the gas-phase protolysis Cu(dmap)2 + N2H4 → Cu(NH2NH)(dmap) + Hdmap, Hdmap: 1-dimethylamino-2-propanol, dmap: 1-dimethylamino-2-propoxide / PBE0-D3(BJ)//ωB97X-D3(BJ) (remark: the same calculation in ωB97M-V missed its lab check on transition metals' reaction enthalpies) / Δ$_r$H(298 K): 90.7 kJ/mol
tantalum monocarbide (Fm-3m), vacancy-mediated Fe diffusion, substituting for C, as a complex with a vacant C site / PBEsol on r2SCAN geometries (remark: not checked against measurements) / vacancy–solute binding energy, positive for attraction: 0.07 eV
diamond-cubic Ge (Fd-3m), Bi on Ge's site next to a vacancy of Ge, in its lowest form at each charge / DD-r2SCAN (remark: the spin is unsure) / (-/2-) defect level above the top of the valence band: 0.39 eV / shift per unit pressure of the (-1/-2) defect level measured from the valence band edge, E$_T$ − E$_V$: 4 meV/GPa / d(E$_C$ − E$_T$)/dp, -1/-2 level: 44 meV/GPa
OH-terminated α-cristobalite SiO$_2$(101) with 4.9 single Si-OH groups per nm², band of the O-H stretch of OH bonded to Si (one mode per cell) at the reacting site after the step O-HfI3* + H → O-HfI2* + HI (earlier: HfI4 binds at O-H and loses I as HI), cell area 1.6 nm² / r2SCAN+rVV10 (remark: not checked against measurements; the product may have lower forms) / IR intensity per cell with the field normal to the surface: 42 km/mol